Calculated properties

Formula  Symmetry  System  Theory  Remark  Result
gaseous V(SiH3)Cl3  -  name: trichloro(silyl)vanadium  binary-encounter-Bethe (BEB) theory on Hartree-Fock orbitals with an ωB97M-V threshold  not checked against measurements  electron-impact total ionization cross section (TICS) at 10 eV 0.0359 Å²; electron-impact total ionization cross section (TICS) at 12 eV 0.130 Å²; electron-impact total ionization cross section (TICS) at 15 eV 1.49 Å²
HI* → H* + I* on F-precovered Ru(0001) (11.8 F/nm²)  -  A = 1.02 nm²  optB88-vdW//rev-vdW-DF2  not checked against measurements  ΔEr (each adsorbed species calculated separately) -0.73 eV
MgO  Fm-3m  Rh on Mg's site, net spin 1 μB at charge +2 and 0 μB at charge +1  DD-r2SCAN + one-dimensional multiphonon theory with HSE06 coupling  the carrier changes its orbital on the way; from an extrapolated curve; other routes probably dominate; such values missed their lab check badly, and real capture can be far faster  σp (direct multiphonon, 300 K, q = +1) 2.8e-22 cm²
reaction Si2H6* → SiH3SiH2* + H* on Si-terminated IrSi(011) (axes b < a < c) precovered with 4.4 PF3 per nm²  -  A = 1.57 nm²  harmonic transition-state theory on optB88-vdW//rev-vdW-DF2  the same calculation in rev-vdW-DF2 missed its lab check on clean surfaces' barriers; the surface itself rearranges; a bond is so stretched that an adsorbate may be little more than its pieces; the saddle has no imaginary mode on a rigid slab  300 °C reverse rate constant per site at unit coverages, log10(k/s⁻¹) 10.0